Calculated properties

Formula & Symmetry & Theory & Formation energy referenced to the P4/mmm phases of BaYSe2H and BaYTe2H [meV atom⁻¹] \\
\hline
BaYTeSeH & Pmmm & SG4 & 24.05 \\